DFT results

uncovered (110) face of molybdenum, reacted COS (split into CO (on Mo) and S (on Mo)), adsorbed at an areal density of 0.89/nm²; r2SCAN on r2SCAN+rVV10 geometries (remark: other products may be lower); post-adsorption work function φ 4.85 eV
gaseous Ir(MeCp)(C4H6), name: (butadiene)(methylcyclopentadienyl)iridium; binary-encounter-Bethe (BEB) theory on Hartree-Fock orbitals with an ωB97M-V threshold (remark: not checked against measurements; Hartree-Fock's electronic state may differ from DFT's); Maxwellian electron-impact ionization rate coefficient at T_e = 2 eV 1.5e-15 m³/s; Maxwellian electron-impact ionization rate coefficient at T_e = 3 eV 8.6e-15 m³/s; Maxwellian electron-impact ionization rate coefficient at T_e = 5 eV 4.6e-14 m³/s; Maxwellian electron-impact ionization rate coefficient at T_e = 10 eV 2.1e-13 m³/s
bare, unpassivated (110) RuAl, surface Ru atom (bonded to H, 6 Al and 4 Ru, and to Cl of the adsorbate; 0.1 Å above the adsorbate-free surface's top heavy atom) beside reacted HCl (split into Cl (on Al and Ru) and H (on Ru)), adsorbed at an areal density of 1.00/nm²; RPBE ΔSCF on r2SCAN+rVV10 geometries (remark: its lab check passed, but had no case like this; other products may be lower); Ru 3d5/2 binding energy shift relative to the substrate peak 0.12 eV
2H-MoS2 (space group P63/mmc), O–H complex (O_S–H_i), 2H polytype, at the measured lattice, charge +1, C3v symmetry, local vibrational mode: the 2nd highest of 3, a bend or wag of H across its bond to O, 2-fold degenerate; HSE06 hybrid DFT; harmonic vibrational frequency 818 cm-1
C dangling bond back-bonded to three Si atoms near the interface of SiO2 on the polar faces of 4H-SiC (model 2), depth 1.0 Å in the 4H-SiC, SiO2 on C-face (000-1), interface 2; HSE06 hybrid DFT (remark: one site in one model; this method failed its lab check); 0/-1 trap level above the valence band edge of 4H-SiC 1.58 eV
4H-SiC, B atom occupying a C lattice site (B_C), 4H polytype, charge 0, spin 1/2, on the quasi-cubic site of C, about C1 symmetry, nucleus: Si with 3 C at 1.87 to 1.91 Å and 1 B at 1.97 Å, 1.97 Å from the atom with the most spin; DD-PBE0 on HSE06 geometries; N↑ − N↓ in the atom's Voronoi cell 0.066 electrons
C54 TiSi2 (space group Fddd), Ni–vacancy complex (Ni_Ti–V_Ti), most stable configuration on the diffusion path; r2SCAN meta-GGA (remark: not checked against measurements); Ω_rel -9.8 Å³
FeF(CO) → Fe(CO) + F (gas phase); CCSD(T)//ωB97X-D3(BJ) (remark: not checked against measurements; a ground state's spin is unsure); D_0 5.84 eV
Σ11 (441)/(-2-25)[1-10] asymmetric tilt grain boundary in diamond-cubic Si; r2SCAN meta-GGA; site-to-nucleus distance of the largest interstitial site 2.67 Å
gaseous Si(NHSiMe3), name: (trimethylsilylamido)silicon; ωB97M-V//ωB97X-D3(BJ) (remark: not checked against measurements); vertical IE 6.27 eV; adiabatic ionization energy 5.91 eV
α-cristobalite SiO2(101) with 4.9 single silanols per nm², reaction O-Zr(C5H5)(NMe2)2* + O3 → O-Zr(C5H5)(NMe2)(NMeCH2-OOOH)* (oxidant's insertion; following O-H* + ZrCp(NMe2)3 → O-Zr(C5H5)(NMe2)2* + HNMe2; the grafted Zr is bonded to one O of the surface), 1.63 nm² cell; r2SCAN+rVV10 (remark: not checked against measurements; a lower path may exist; one determinant describes ozone poorly); relative energy of the transition state (zero = separated reactants) -0.60 eV; backward reaction barrier 1.60 eV
AlIn3As4 (space group P-43m), Si atom occupying an In lattice site (Si_In), ordered structure, atoms exchanged with the bulk elements; rev-vdW-DF2 with HSE06 band edges (remark: not checked against measurements); ΔH_f (E_F = E_VBM + E_g/2) 0.29 eV; thermodynamically stable charge state at E_F = E_VBM + E_g/2 1 e
the gas-phase dissociation nPrCOOH → nPr + HOCO, parent molecule: butyric acid; r2SCAN-D4//ωB97X-D3(BJ) (remark: not checked against measurements); D_0 3.71 eV
H⁺ release from aqueous [BiF2(H2O)5]⁺ yielding dissolved [BiF2(OH)(H2O)2] plus 2 H2O; LC-ωPBE-D3(BJ)/SMD//B3LYP-D4 with no outer waters and a literature proton hydration energy (remark: the same calculation in ωB97M-V/SMD missed its lab check; the method's mean absolute error on like measurements is 4.1 log units); pK_a at 25 °C 0.1
Pd–Hg pair (neutral atoms, isolated), lowest electronic state found, relative to the separated-atom limit; scalar-relativistic PBE0 (remark: not checked against measurements); interaction potential at an internuclear distance of 0.9 Å 467.5 eV; interaction potential at an internuclear distance of 1 Å 297.1 eV; interaction potential at an internuclear distance of 1.1 Å 192.4 eV; interaction potential at an internuclear distance of 1.2 Å 126.2 eV; interaction potential at an internuclear distance of 1.3 Å 82.86 eV; interaction potential at an internuclear distance of 1.4 Å 54.26 eV
Al3YN4 (space group Cm), interstitial O atom (O_i), alloy with ordered site occupancies; DD-RSH-CAM (remark: a lower state may be missing; this method missed its lab check); (0/2-) level relative to the valence band maximum 2.73 eV; (0/2-) level's depth below the conduction band minimum 1.54 eV
gaseous SiF3(OEt)⁻, doublet, anion of: ethoxytrifluorosilane; ωB97X-D3(BJ) (remark: the ion is at best metastable); maximum Hirshfeld spin population ρ_s(F) 0.11; Hirshfeld (stockholder) spin population on the OCH₂CH₃ ligand 0.20
clean Cu(100) single-crystal surface, ordered monolayer of the amine C18H39N (R-NH2 → RNH2*, R = octadecyl), 3.94 molecules/nm², 1 per cell; optB88-vdW on rev-vdW-DF2 geometries (remark: not checked against measurements; noisy by about 0.05 eV); work function of the bare surface 4.82 eV
amorphous In-Zn oxide (In:Zn = 1:2), O atom (bonded to 3 In and 1 Zn; 3.25 Å from the defect) at an O vacancy (charge +2; the missing O was bonded to 3 In and 1 Zn; nearest metals In at 2.3 Å, Zn at 2.5 Å, In at 2.7 Å, In at 3.2 Å and In at 3.3 Å); LAK on r2SCAN geometries (remark: such values missed their lab check; a learned potential made the glass); ¹⁷O quadrupolar coupling constant C_Q -1.39 MHz
rutile TiO2 with 1 Ga for Ti and 1 interstitial H in 16 formula units, lowest arrangement found, stress-free, space group P1; DD-PBE0 on r2SCAN+rVV10 geometries (remark: not checked against measurements; the rutile cell can't hold a distortion that may lower it); calculated band-gap energy 3.18 eV
the Ni vacancy on Ni/Si-terminated fluorite NiSi2(110), ideal cut; r2SCAN meta-GGA (remark: not checked against measurements; its lowest form is Si vacancy plus Si on Ni's site; a lower path may exist; this ideal face wouldn't be stable in equilibrium); harmonic TST attempt frequency for the [-110] hop 66 THz; magnitude of the imaginary mode frequency at the saddle point for the hop along [-110] 3.0 THz
HCN adsorbed on Si-terminated hexagonal MoSi2(10-11); detailed balance with unit sticking on r2SCAN+rVV10//rev-vdW-DF2 (remark: the same calculation in rev-vdW-DF2 missed its lab check on binding energies); log10 of the desorption rate constant in s⁻¹ at 200 °C -6.0; log10 of the desorption rate constant in s⁻¹ at 300 °C -1.9; log10 of the desorption rate constant in s⁻¹ at 400 °C 1.0
gas-phase reaction Al(N(CH3)2)2(CH3O) → AlH(N(CH3)2)(CH3O) + CH3NCH2; ωB97M(2)//PBE0-D3(BJ) (remark: not checked against measurements); reaction enthalpy at 298 K 160.6 kJ mol⁻¹
amorphous InGaZnO4, O atom (of a hydroxyl; neighbours Ga at 1.88 Å (which has 4 O), Zn at 2.09 Å (5 O), Zn at 2.25 Å (5 O); H at 0.974 Å; 0.97 Å from the defect) at interstitial H (charge +1; as a hydroxyl; nearest metals Ga at 2.4 Å, Zn at 2.5 Å, Zn at 2.7 Å, Zn at 2.8 Å and Ga at 3.0 Å), 1 eV broadening, energy scale calibrated to ZnO's measured peak; LAK with a full core hole on r2SCAN geometries (remark: not checked against measurements; a learned potential made the glass); σ_peak (O K-edge absorption, 1st of 2 peaks) 1.86 Mb; σ_peak (O K-edge, 2nd of 2 peaks) 0.66 Mb
amorphous Ga-Zn mixed oxide with a molar Ga-to-Zn ratio of 5:1, Ga atom (neighbours O at 1.87, 1.93, 1.97 and 2.01 Å; nearest metal Ga at 2.96 Å; 1.94 Å from the defect) with the most spin in its sphere at an O vacancy (charge +1; the missing O was bonded to 3 Ga; nearest metals Ga at 1.9 Å, Ga at 2.1 Å, Ga at 2.2 Å, Zn at 2.9 Å and Ga at 3.0 Å); HSE06 on r2SCAN geometries (remark: a learned potential made the glass; it may ionize in a larger cell; this form is never the stable one in HSE06); integrated s spin density within the atom's PAW sphere 0.097 electrons; p component of the local spin magnetization in the PAW sphere 0.057 electrons; d spin density integrated over the atom's PAW sphere 0.010 electrons
reaction Co(acac)2(g) + 2 SiH4(g) → CoSi2(s) + 2 CH2CCHCCH(g) + 3 H2(g) + 4 H2O(g), acac: acetylacetonate; ωB97M-V with measured sublimation enthalpies and rev-vdW-DF2's formation energy of the solid (remark: this method missed its lab check); ΔH_298K for the reaction 5.35 eV
gallium-doped Al0.67Sc0.33N, rocksalt phase, doping level 8.33% of cation sites, cell and ions relaxed to zero stress, single Al28Sc16Ga4N48 SQS cell; r2SCAN+rVV10; Q_Bader(Al), mean 2.52 e; Q_Bader(Sc), mean 1.90 e; Q_Bader(Ga), mean 1.72 e; Q_Bader(N), mean -2.25 e
reaction SiI4* → SiI3* + I* on Si-terminated ZrSi2(021) (axes c < a < b); rev-vdW-DF2 (remark: this method missed its lab check; the barrier may be far too high, as the path may not begin at the reactant's lowest pose; it probably has a faster way to split; no saddle, as the path falls straight to the products); energy barrier of the proposed pathway from the adsorbed reactant 0.65 eV; top of the proposed energy profile, with the gas-phase reactant as the zero of energy -1.02 eV
amorphous In-Zn mixed oxide with a molar In-to-Zn ratio of 1:3, In atom (bonded to 5 O and 1 H; to 5 O without the defect; 1.87 Å from the defect) at interstitial H (charge -1; as H on metal; nearest metals Zn at 1.7 Å, In at 1.9 Å, Zn at 2.6 Å, Zn at 2.8 Å and Zn at 3.2 Å); HSE06 on r2SCAN geometries (remark: such values missed their lab check, which had only other elements; a learned potential made the glass; usually not the lowest form at this charge); ¹¹⁵In C_Q 214 MHz
gas-phase reaction Nb((CH3)3CN)(N(CH3)2)3 → Nb((CH3)3CN)(CH3NCH2)(N(CH3)2) + HN(CH3)2; PBE0-D3(BJ) (remark: not checked against measurements); reaction enthalpy at 298 K 227.1 kJ mol⁻¹; entropy change of the reaction at 298 K and 1 bar 168 J/(mol K)
elementary step Al(CH3CH(CH2)CH3)3F* → Al(CH3CH(CH2)CH3)3* + F* over the Al-terminated (110) surface of γ-TiAl; harmonic transition-state theory on rev-vdW-DF2 (remark: this method missed its lab check on barriers; only an estimate, as no saddle converged); log10 of the rate constant of the forward reaction in s⁻¹ at 200 °C 1.5; log10 of the rate constant of the forward reaction in s⁻¹ at 300 °C 3.5; log10 of the rate constant of the forward reaction in s⁻¹ at 400 °C 4.9; log10 of the reverse rate coefficient in s⁻¹ per surface site at 300 °C, for unit coverages of the reacting species 9.8
the aqueous cleavage of the Ga-N bond of Ga(OH)2(H2O)-NHGa(OH)2(H2O) (a cluster model of GaN) by H2SO4, 3 further explicit waters, etchant at 1 mol/L, its parts already together, a path on which the metal first binds the new group; ωB97M-V/SMD//B3LYP-D4 (remark: this method missed its lab check; includes the metal's uptake of water; the metal may hold too few waters; forms with a further bridge, which can be much lower, were left out); free energy of the pre-reaction complex with respect to the isolated reactants at 25 °C -36.8 kJ mol⁻¹; free energy at 25 °C of the intermediate with the bond unbroken and a new non-aqua ligand on the metal centre, relative to the isolated reactants -67.3 kJ mol⁻¹; ΔG(isolated reactants → transition state 2) for cleavage of the Ga–N bond at 25 °C -2.5 kJ mol⁻¹; G(product complex) − G(separated reactants) at 25 °C -68.6 kJ mol⁻¹